| compound | symmetry | system | functional | remark | formation energy [eV] |
|---|---|---|---|---|---|
| La12Y3In | P4/mmm | neutral La vacancy (site 3 of 5), 32-atom cell, from the pure elements | r²SCAN+D3(BJ) | doubtful: the cells may differ in a second way, such as a distortion that only some of them made, so their differences needn't come from the stated change | 1.18 |
| rhombohedral Bi$_{2}$Sb$_{2}$Te$_{3}$ | No. 166 | neutral Te on the Sb site, 28-atom cell, from the pure elements | r2SCAN meta-GGA | - | 0.96 |
| Pb3CdSn2Te6 | Pm | neutral Sn vacancy (site 2 of 2), 24-atom cell, from the pure elements | r2SCAN meta-GGA | - | 1.00 |
| Ge2Sb4STe7 | Cm | neutral Te vacancy (site 5 of 7), 42-atom cell, from the pure elements | optB86b-vdW | doubtful: it includes the strain energy of another functional's geometry | 1.52 |